Simulation summary

| compound | space group | system | functional | result |
|---|---|---|---|---|
| Mg4CdO5 | I4/m | - | HSE | magnetic moment 0.0 μB/atom |
| MnAl | Pmma | - | r²SCAN | cell volume per atom 14 Å3/atom |
| Be13C5N2 | Pnma | hydrogen at an interstitial site | the study of a defect (r²SCAN, against HSE06's band edges) | defect formation energy at mid-gap under the most favorable growth conditions 2.18 eV |
| ScHf5N8 | C2/m | - | r²SCAN | theoretical electronic band gap 0.0 eV |
| TaHfBaNaO6 | F-43m | - | HSE | theoretical electronic band gap 4.4 eV |
| CH3NH3InGe2Cl6 | P1 | - | HSE | theoretical electronic band gap 3.2 eV |
| VHf4Cr6MnO32 | Cm | - | HSE | theoretical electronic band gap 1.9 eV |
| Ba6Sr4Ac2Cu3O6N6 | Immm | - | GGA-PBEsol | γ (most stable face and termination) 0.26 J m-2 |